With r²SCAN, we obtain for tetragonal MnGa2 (P4/mmm, tetragonal) a density of states within about 0.4 eV of the Fermi energy of 0.417 states/eV per atom, a spin polarisation near the Fermi level of -12.76 % and a max. atomic spin moment ms of 2.512 μ_B.
With SG4, we obtain for a (100)-oriented surface of tetragonal YbAu2Si2 (I4/mmm, tetragonal) (8.5 Å film) (remark: doubtful) a density of states within about 0.2 eV of the Fermi energy of 0.331 states/eV per atom.
With MACE-MPA-0 (machine-learned potential), we obtain for hexagonal Zr6Ni2Li3CuAl6 (P-6, hexagonal) a GH of 48.88 GPa, a Young's modulus (Voigt–Reuss–Hill average) of 126.5 GPa, a highest Gamma-point phonon wavenumber of the calculated cell of 429.8 1/cm, an energy of mixing ΔE_mix (reference states: Zr3NiCu2Al3 and Zr3NiLi2Al3, both in space group P-62m) of 1.273 meV per atom, a Hill-averaged Poisson ratio of 0.294 and a vL (polycrystal) of 5.755 km s⁻¹.
With PBEsol, we obtain for a (001)-oriented surface of tetragonal LiUN2 (I4_1/amd, tetragonal) (16.5 Å film) a density of states within about 0.2 eV of the Fermi energy of 0.917 states/eV per atom, a spin polarisation near the Fermi level of 96.51 % and a max. atomic spin moment ms of 0.844 μ_B.
Calculations on A15 V3Al with HSE06 yield a density of states within about 0.4 eV of the Fermi energy of 0.692 states/eV per atom, a spin polarisation near the Fermi level of -43.86 % and a max. atomic spin moment ms of 0.553 μ_B.
With PBEsol, we obtain for the (10-11) surface of RaAs2O6 (P-31m) (10.4 Å film) (remark: doubtful: the cell isn't fully relaxed) a VBM depth below vacuum of 6.7 eV.
Calculations on Sn2GeS6 (C2/m) with rev-vdW-DF2 yield a lattice parameter along the a axis of 6.245 angstrom, a b of 3.606 angstrom, a c of 17.51 angstrom, a mass per unit volume of 4.231 g/cm³, an average nearest-neighbour interatomic distance of 2.543 angstrom and an average distance from Ge to its 6 nearest neighbors of 2.485 angstrom.
With SevenNet-l3i5 (machine-learned potential), we obtain for orthorhombic CaBiO2I (Cmcm, orthorhombic) a lowest optical phonon frequency at Γ (imaginary shown as negative) of 40.84 1/cm.
With AM05, we obtain for a (110)-oriented surface of tetragonal SrLa2 (I4/mmm, tetragonal) (7.9 Å film) a work function φ of 1.5 eV.
With MACE-MPA-0 (machine-learned potential), we obtain for cubic PdSeS (P2_13, cubic) a cell volume per atom of 19 A^3/atom.
With r²SCAN, we obtain for tetragonal SrY4Rh5 (P4/mmm, tetragonal) an enthalpy of formation of -0.7 eV/atom.
With PET-OMat-S (machine-learned potential), we obtain for tetragonal Cs2KRbCa4Bi4 (I4mm, tetragonal) a GH of 7.66 GPa, a Young's modulus (Voigt–Reuss–Hill average) of 19.68 GPa, a highest Gamma-point phonon wavenumber of the calculated cell of 200.4 1/cm, an energy of mixing ΔE_mix (reference states: CsRbCa2Bi2 and CsKCa2Bi2, both in space group P4mm) of 0.183 meV per atom, a Hill-averaged Poisson ratio of 0.285 and a vL (polycrystal) of 2.440 km s⁻¹.
Calculations on tetragonal CaRuCoSi2 (I-4m2, tetragonal) with WC (remark: doubtful: it includes the strain energy of another functional's geometry) yield an enthalpy of formation of -0.7 eV/atom.
With HSE06, we obtain for Ir2AuZn3 (P2/m) an elastic-constant Debye temperature TD of 323.6 K.
With r2SCAN+rVV10, we obtain for the (110) surface of Ir5CuAl4 (P4/mmm) (6.3 Å film) a density of states within about 0.2 eV of the Fermi energy of 0.688 states/eV per atom.
Calculations on a (110)-oriented surface of tetragonal FeCoNi3 (I4mm, tetragonal) (6.9 Å film) with TM yield a density of states within about 0.2 eV of the Fermi energy of 1.129 states/eV per atom, a spin polarisation near the Fermi level of -69.37 % and a max. atomic spin moment ms of 3.018 μ_B.
With LDA, we obtain for a V_Ti⁰ center in cubic TiAl7 (Fm-3m, cubic) (32-atom cell) a density of states within about 0.4 eV of the Fermi energy of 0.512 states/eV per atom.
Calculations on triclinic Nb3V3Mo6Si4 (P1, triclinic) with r²SCAN yield a cell volume per atom of 15 A^3/atom.
Calculations on the (101) surface of IrCo4 (I4/m) (8.9 Å film) with SCAN+rVV10 (remark: doubtful: it includes the strain energy of another functional's geometry) yield an E_surf of 2.8 J/m².
Calculations on tetragonal K2LiScCl6 (I4/m, tetragonal) with HISS yield a calculated band gap of 6.3 eV.
With HSE06, we obtain for a (11-20)-oriented surface of hexagonal YPt2Ga (P6_3/mmc, hexagonal) (10.8 Å film) a calculated band gap of 0.0 eV.
Calculations on a (110)-oriented surface of tetragonal Fe4IrAl5 (P4/mmm, tetragonal) (6.1 Å film) with r²SCAN yield an E_surf of 1.8 J/m².
Calculations on a (010)-oriented surface of monoclinic In2AlBSb4 (Cm, monoclinic) (6.4 Å film) with HSE06 yield a VBM depth below vacuum of 5.0 eV.
With MACE-MPA-0 (machine-learned potential), we obtain for a Sc_Sb⁰ center (site 1 of 3) in orthorhombic Sc4Sb3Se (Pmm2, orthorhombic) (32-atom cell, from the pure elements) an E_f of 3.3 eV.